| compound | space group | case | functional | ionization potential [eV] |
|---|---|---|---|---|
| (100) ordered Si₀.₅Sn₀.₅ surface | C2, no. 5 | 8.5 Å film, hydrogen-capped | optB88-vdW | 5.07 |
| (100) MgSeO₄ surface | I4̄, no. 82 | 10.8 Å film | vdW-DF3-opt1 | 8.62 |